{"formula": "hexagonal copper scandium oxide (11-20)/cubic gallium arsenide (100)", "xc": "r2SCAN+rVV10 with HSE06 band edges", "valence band discontinuity ΔE_v (positive if higher in the film) [eV]": -1.85, "conduction band discontinuity ΔE_c (positive if higher in the film) [eV]": 0.494}
{"formula": "monoclinic neodymium disulfide (010)/cubic barium stannate (100), coincidence cell 2", "xc": "r2SCAN+rVV10 with HSE06 band edges", "remark": "4f levels left out", "valence band discontinuity ΔE_v (positive if higher in the film) [eV]": 2.42, "conduction band discontinuity ΔE_c (positive if higher in the film) [eV]": 0.851}